Y-doped, O-deficient Pca2_1 ZrO$_2$ with Y on 6.25% of cation sites and O vacancies on 1.56% (charge-compensating) plus 3.12% (uncompensated) of the O sites, unstressed, one Zr$_{30}$Y$_2$O$_{61}$ SQS, uniform polarization inversion, polar → tetragonal → reversed polar; LDA (remark: the same calculation in r2SCAN+rVV10 missed its lab check; real films switch at far lower fields); intrinsic switching field from the maximum slope of the energy path, forward 12.7 MV/cm; backward intrinsic coercive field (maximum-slope estimate from the switching path) 8.2 MV/cm
polar orthorhombic (Pca21) Hf$_{0.5}$Zr$_{0.5}$O$_2$ with Ge on 6.25% of the cation sites, (001) film, -3% biaxial strain, Hf$_{15}$Zr$_{15}$Ge$_2$O$_{64}$ SQS cell, homogeneous polarization switching via the tetragonal phase; r²SCAN (remark: the same calculation in r2SCAN+rVV10 missed its lab check; real films switch at far lower fields); intrinsic switching field from the maximum slope of the energy path, forward 14.0 MV/cm; backward intrinsic coercive field (maximum-slope estimate from the switching path) 14.2 MV/cm
Pca2₁ Hf$_{0.5}$Zr$_{0.5}$O$_2$ with Y on 6.25% and Ta on 6.25% of the cation sites, stress-free, one Hf$_{14}$Zr$_{14}$Y$_2$Ta$_2$O$_{64}$ SQS, homogeneous ferroelectric reversal, oxygen shifting across the cation planes via the Pbcm phase; r2SCAN+rVV10 (remark: this method missed its lab check; real films switch at far lower fields); intrinsic switching field from the maximum slope of the energy path, forward 15.8 MV/cm; backward intrinsic coercive field (maximum-slope estimate from the switching path) 15.8 MV/cm
Pca2₁ HfO$_2$ with La on 6.25% and Nb on 6.25% of the cation sites, unstressed, one Hf$_{28}$La$_2$Nb$_2$O$_{64}$ SQS, uniform polarization inversion, polar → tetragonal → reversed polar; r2SCAN+rVV10 (remark: this method missed its lab check; the tetragonal structure is distorted; real films switch at far lower fields); intrinsic switching field from the maximum slope of the energy path, forward 15.1 MV/cm; backward intrinsic coercive field (maximum-slope estimate from the switching path) 16.3 MV/cm
wurtzite-type AlN with lutetium substituted on 4.17% of the cation sites, zero pressure, single Al$_{46}$Lu$_2$N$_{48}$ SQS realization, uniform (no nucleation or domain walls) switching through the layered hexagonal structure; r²SCAN (remark: the same calculation in r2SCAN+rVV10 missed its lab check; real films switch at far lower fields); intrinsic switching field from the maximum slope of the energy path, forward 31.0 MV/cm; backward intrinsic coercive field (maximum-slope estimate from the switching path) 31.2 MV/cm
polar orthorhombic (Pca21) Hf$_{0.5}$Zr$_{0.5}$O$_2$, (111) layer under equibiaxial strain of +1%, one Hf$_{16}$Zr$_{16}$O$_{64}$ special quasi-random cell, domain-wall-free switching through Pbcm with oxygen displaced across the cation layers; PBEsol (remark: the same calculation in r2SCAN+rVV10 missed its lab check; real films switch at far lower fields); intrinsic switching field from the maximum slope of the energy path, forward 16.4 MV/cm; backward intrinsic coercive field (maximum-slope estimate from the switching path) 16.5 MV/cm
polar orthorhombic (Pca21) HfO$_2$ with Te on 3.12% of the cation sites, stress-free, one SQS (Hf$_{31}$TeO$_{64}$), homogeneous switching, polar layers become spacers and spacers become polar; r²SCAN (remark: the same calculation in r2SCAN+rVV10 missed its lab check; real films switch at far lower fields); intrinsic switching field from the maximum slope of the energy path, forward 19.5 MV/cm; backward intrinsic coercive field (maximum-slope estimate from the switching path) 19.3 MV/cm
wurtzite GaN in which Mg replaces 6.25% of the cations and 2.08% of the N sites are left vacant for charge compensation, zero pressure, single Ga$_{45}$Mg$_3$N$_{47}$ SQS realization, uniform (no nucleation or domain walls) switching through the layered hexagonal structure; PBEsol (remark: the same calculation in r2SCAN+rVV10 missed its lab check; real films switch at far lower fields); intrinsic switching field from the maximum slope of the energy path, forward 39.4 MV/cm; backward intrinsic coercive field (maximum-slope estimate from the switching path) 40.8 MV/cm
polar orthorhombic (Pca21) Hf$_{0.5}$Zr$_{0.5}$O$_2$ with Ti on 9.38% of the cation sites, stress-free, one SQS (Zr$_{15}$Hf$_{14}$Ti$_3$O$_{64}$), homogeneous switching, polar layers become spacers and spacers become polar; PBEsol (remark: the same calculation in r2SCAN+rVV10 missed its lab check; another path to the same state is lower; real films switch at far lower fields); intrinsic switching field from the maximum slope of the energy path, forward 12.1 MV/cm; backward intrinsic coercive field (maximum-slope estimate from the switching path) 12.1 MV/cm
polar orthorhombic (Pca21) Hf0.5Zr0.5O2 with In on 12.5% of the cation sites and Ta on 12.5% of the cation sites, stress-free, one quasi-random Hf12Zr12In4Ta4O64 cell, uniform polarization reversal with oxygen crossing the cation planes, through Pbcm; r2SCAN+rVV10 (remark: this method missed its lab check; real films switch at far lower fields); intrinsic switching field from the maximum slope of the energy path, forward 17.1 MV/cm; backward intrinsic coercive field (maximum-slope estimate from the switching path) 15.5 MV/cm
wurtzite GaN, (0001) film at +2% biaxial strain, uniform polarization reversal through the layered hexagonal structure; LDA (remark: the same calculation in r2SCAN+rVV10 missed its lab check; real films switch at far lower fields); intrinsic switching field from the maximum slope of the energy path, forward 39.5 MV/cm; backward intrinsic coercive field (maximum-slope estimate from the switching path) 39.5 MV/cm
polar orthorhombic (Pca21) HfO2 with W on 6.25% of the cation sites and compensating vacancies on 3.12% of the cation sites, stress-free, one quasi-random Hf29W2O64 cell, uniform polarization reversal through the tetragonal structure; r2SCAN+rVV10 (remark: this method missed its lab check; the tetragonal structure is distorted; real films switch at far lower fields); intrinsic switching field from the maximum slope of the energy path, forward 13.7 MV/cm; backward intrinsic coercive field (maximum-slope estimate from the switching path) 14.2 MV/cm
wurtzite-type AlN with yttrium substituted on 16.7% of the cation sites, uniform switching path through layered-hexagonal, (0001) film, ε$_{biax}$ = +3%, one quasirandom Al$_{40}$Y$_8$N$_{48}$ cell; PBEsol (remark: the same calculation in r2SCAN+rVV10 missed its lab check; real films switch at far lower fields); intrinsic switching field from the maximum slope of the energy path, forward 18.7 MV/cm; backward intrinsic coercive field (maximum-slope estimate from the switching path) 18.7 MV/cm
calcium- and zirconium-codoped wurtzite GaN, with 8.33% and 8.33% of cation sites occupied, respectively, zero pressure, single Ga$_{40}$Ca$_4$Zr$_4$N$_{48}$ SQS realization, uniform (no nucleation or domain walls) switching through the layered hexagonal structure; LDA (remark: the same calculation in r2SCAN+rVV10 missed its lab check; real films switch at far lower fields); intrinsic switching field from the maximum slope of the energy path, forward 30.1 MV/cm; backward intrinsic coercive field (maximum-slope estimate from the switching path) 27.4 MV/cm
HfO$_2$ in the polar orthorhombic phase (space group Pca2_1, No. 29) with uncompensated V_O on 1.56% of O sites, (001) film at +2% biaxial strain, Hf32O63 cell, uniform polarization reversal with the polar and spacer layers swapping roles; r2SCAN+rVV10 (remark: this method missed its lab check; the path passes a structure below both polar states; real films switch at far lower fields); intrinsic switching field from the maximum slope of the energy path, forward 35.7 MV/cm; backward intrinsic coercive field (maximum-slope estimate from the switching path) 28.8 MV/cm
vacancy-compensated Al-doped Pca2₁ ZrO$_2$, Al on 6.25% of cation sites and vacancies on 1.56% of O sites, stress-free, one Zr$_{30}$Al$_2$O$_{63}$ SQS, homogeneous ferroelectric reversal, oxygen shifting across the cation planes via the Pbcm phase; LDA (remark: the same calculation in r2SCAN+rVV10 missed its lab check; real films switch at far lower fields); intrinsic switching field from the maximum slope of the energy path, forward 16.6 MV/cm; backward intrinsic coercive field (maximum-slope estimate from the switching path) 14.1 MV/cm
wurtzite-type AlN with scandium substituted on 25% of the cation sites, zero pressure, single Al$_{36}$Sc$_{12}$N$_{48}$ SQS realization, uniform (no nucleation or domain walls) switching through the layered hexagonal structure; LDA (remark: the same calculation in r2SCAN+rVV10 missed its lab check; real films switch at far lower fields); intrinsic switching field from the maximum slope of the energy path, forward 13.1 MV/cm; backward intrinsic coercive field (maximum-slope estimate from the switching path) 12.6 MV/cm
zinc- and titanium-codoped wurtzite AlN, with 12.5% and 12.5% of cation sites occupied, respectively, zero pressure, single Al$_{36}$Zn$_6$Ti$_6$N$_{48}$ SQS realization, uniform (no nucleation or domain walls) switching through the layered hexagonal structure; LDA (remark: the same calculation in r2SCAN+rVV10 missed its lab check; real films switch at far lower fields); intrinsic switching field from the maximum slope of the energy path, forward 17.8 MV/cm; backward intrinsic coercive field (maximum-slope estimate from the switching path) 18.1 MV/cm
Pca2₁ ZrO$_2$ with In on 12.5% and Nb on 12.5% of the cation sites, unstressed, one Zr$_{24}$In$_4$Nb$_4$O$_{64}$ SQS, uniform polarization inversion, polar → tetragonal → reversed polar; PBEsol (remark: the same calculation in r2SCAN+rVV10 missed its lab check; real films switch at far lower fields); intrinsic switching field from the maximum slope of the energy path, forward 7.1 MV/cm; backward intrinsic coercive field (maximum-slope estimate from the switching path) 10.2 MV/cm
Pca2_1 HfO$_2$:(Y,Ti) with 6.25% Y and 3.12% Ti on the cation sublattice and 1.56% charge-compensating V_O on the O sublattice, stress-free, one Hf$_{29}$Y$_2$TiO$_{63}$ SQS, homogeneous ferroelectric reversal, oxygen shifting across the cation planes via the Pbcm phase; LDA (remark: the same calculation in r2SCAN+rVV10 missed its lab check; real films switch at far lower fields); intrinsic switching field from the maximum slope of the energy path, forward 18.4 MV/cm; backward intrinsic coercive field (maximum-slope estimate from the switching path) 19.3 MV/cm
vacancy-compensated Ca-doped Pca2₁ Hf$_{0.5}$Zr$_{0.5}$O$_2$, Ca on 3.12% of cation sites and vacancies on 1.56% of O sites, biaxially strained (-1%) (001) film, single Zr$_{16}$Hf$_{15}$CaO$_{63}$ SQS, coherent polarization reversal by exchange of the polar and nonpolar spacer layers; PBEsol (remark: the same calculation in r2SCAN+rVV10 missed its lab check; real films switch at far lower fields); intrinsic switching field from the maximum slope of the energy path, forward 10.4 MV/cm; backward intrinsic coercive field (maximum-slope estimate from the switching path) 9.4 MV/cm
Sc- and F-doped o-HfO$_2$ (Pca2₁), Sc on 6.25% of cation sites and F on 3.12% of anion sites, unstressed, one Hf$_{30}$Sc$_2$O$_{62}$F$_2$ SQS, uniform polarization inversion, polar → tetragonal → reversed polar; r2SCAN+rVV10 (remark: this method missed its lab check; real films switch at far lower fields); intrinsic switching field from the maximum slope of the energy path, forward 19.7 MV/cm; backward intrinsic coercive field (maximum-slope estimate from the switching path) 18.0 MV/cm
Ge-doped Pca21 ZrO$_2$, 6.25% of cation sites, with (010)-layered dopants occupying adjacent cation planes in sequence, Zr$_{30}$Ge$_2$O$_{64}$ cell at zero stress, coherent polarization reversal via the tetragonal structure; PBEsol (remark: the same calculation in r2SCAN+rVV10 missed its lab check; real films switch at far lower fields); intrinsic switching field from the maximum slope of the energy path, forward 10.0 MV/cm; backward intrinsic coercive field (maximum-slope estimate from the switching path) 10.0 MV/cm
vacancy-compensated Ca-doped Pca2₁ HfO$_2$, Ca on 6.25% of cation sites and vacancies on 3.12% of O sites, stress-free, one Hf$_{30}$Ca$_2$O$_{62}$ SQS, homogeneous ferroelectric reversal, oxygen shifting across the cation planes via the Pbcm phase; LDA (remark: the same calculation in r2SCAN+rVV10 missed its lab check; real films switch at far lower fields); intrinsic switching field from the maximum slope of the energy path, forward 20.0 MV/cm; backward intrinsic coercive field (maximum-slope estimate from the switching path) 20.0 MV/cm